Computed values

## CuHg2AlSe4 (I-42m)
r2SCAN+rVV10 results
density: 6.73 g/cm³
energy above competing phases: 21 meV/atom
cohesive energy: 3.00 eV/atom

## SrAg2SiTe4 (I222)
DFT-r2SCAN results
density: 5.63 g/cm³
energy above competing phases: 22 meV/atom
cohesive energy: 3.23 eV/atom

## ordered Ga0.5Al0.5Sb (R3m)
DFT-r2SCAN results
density: 4.84 g/cm³
energy above competing phases: 2 meV/atom
cohesive energy: 3.13 eV/atom

## Hf4GaC2 (Cmcm)
DFT-r2SCAN results
density: 12.19 g/cm³
energy above competing phases: 35 meV/atom
cohesive energy: 7.05 eV/atom
states at Fermi level: 0.41 per eV per atom

## ScMoO4 (Pbcn)
r2SCAN+U results
density: 4.92 g/cm³
energy above competing phases: 37 meV/atom

## melilite-type Ca2BeSi2O7
DFT-r2SCAN results
density: 3.12 g/cm³
energy above competing phases: -11 meV/atom
cohesive energy: 6.32 eV/atom
expt.: density = 3.113 g/cm³ (gugiaite, X-ray density)

## ordered HfGe0.5Si1.5 (C2221)
DFT-r2SCAN results
density: 8.68 g/cm³
energy above competing phases: 112 meV/atom
cohesive energy: 5.56 eV/atom
states at Fermi level: 0.29 per eV per atom

## Ag3Hg2In3Te8 (P-4)
r2SCAN+rVV10 results
density: 6.40 g/cm³
energy above competing phases: 2 meV/atom
cohesive energy: 2.70 eV/atom